DFT results

We ran r2SCAN meta-GGA on Rb₃TiF₇ (P4/mbm, tetragonal) and found that its average Bader volume per Rb atom is 25.6 Å3, its average Bader volume per Ti atom is 6.4 Å3 and its average Bader volume per F atom is 15.8 Å3.

When La2RhPt7Ge (Amm2) is calculated with r2SCAN meta-GGA, the number of electrons in occupied 5d states per Pt atom is 8.9, the E_F-referenced center of mass of the occupied Pt 5d partial DOS is -3.34 eV, the number of electrons in occupied 4s states per Ge atom is 1.3, the E_F-referenced center of mass of the occupied Ge 4s partial DOS is -9.61 eV, the number of electrons in occupied 4p states per Ge atom is 2.8 and the E_F-referenced center of mass of the occupied Ge 4p partial DOS is -3.97 eV.

We ran r2SCAN meta-GGA on Y₃Co₂Ge₄ (C2/m, monoclinic) and found that its zz component of the Co electric-field-gradient tensor in its principal axis system is 4.80 ×10²¹ V/m², its EFG asymmetry parameter η at the Co site is 0.89, its magnitude of the Co quadrupole coupling constant is 48.7 MHz and its highest pure quadrupole resonance frequency of cobalt is 9.54 MHz.

When Ag₃Al₇ (P1̄, triclinic) is calculated with r2SCAN meta-GGA, the volume-normalised absorption cross-section of a small spherical particle in water over 400–700 nm is 6.9 μm²/μm³ and the volume-normalised absorption cross-section of a small spherical particle in water over 700–1350 nm is 1.8 μm²/μm³.